formula & case & theory & remark & ²H quadrupolar coupling constant (C_Q) [MHz] & quadrupolar asymmetry parameter ηQ \\
\hline
amorphous InGaZnO4 & H atom (neighbours In at 1.88 Å (which has 5 O), Ga at 1.95 Å (4 O); nearest O at 2.49 and 2.55 Å) at interstitial H (charge -1; as H on metal; nearest metals In at 1.9 Å, Ga at 2.0 Å, Zn at 2.6 Å, Ga at 3.1 Å and Zn at 3.4 Å) & r²SCAN & such values missed their lab check, which had only other elements; a learned potential made the glass; usually not the lowest form at this charge & 0.034 & 0.74 \\